DFT results

compound  space group  functional  result
Tl$_{2}$Ce$_{2}$MnS$_{6}$  C2/m  r2SCAN+rVV10  volume magnetization μ$_{0M}$ 0.20 T
Sr2YInTe5  Cmc21  r2SCAN + SOC  valence-band spin splitting 0.00 meV; valence-band spin-splitting coefficient α 0.09 eV Å; spin splitting of the conduction band 12 meV; spin-splitting coefficient α$_{CB}$ 0.62 eV Å
Fr2LiEuCl6  Fm-3m  r2SCAN+rVV10  size of the spin moment per europium atom with spin-orbit interaction included 6.09 Bohr magnetons; net spin magnetisation including spin-orbit coupling 5.98 μB per formula unit
Na$_{2}$PbMgF$_{6}$  R3  r²SCAN  NN Mg–F separation 2.00 Å; NN Na–F separation 2.21 Å; NN Pb–F separation 2.38 Å